Computed values

Compound & System & Theory & Remark & log10 of the reverse rate constant in s⁻¹ at 250 °C & log10 of the reaction probability at 250 °C \\
\hline
clean TiN (100) facet & reaction Mo(cht)(CO)3 → Mo(cht)(CO)2* + CO* (and then CO leaves to the gas; Mo(cht)(CO)3 = tricarbonyl(cycloheptatriene)molybdenum) at a full inhibitor layer of pyridine (bound by pyridine → C5H4N* + ½ H2; 4.5 per nm²), less one molecule per cell,, 1.78 nm² supercell, gas pressure 10 Pa & transition-state theory on r2SCAN+rVV10 & not checked against measurements; a spectator ligand has slipped on or left its metal; an unconfirmed saddle; with estimated vibrations & 9.2 & -18.5 \\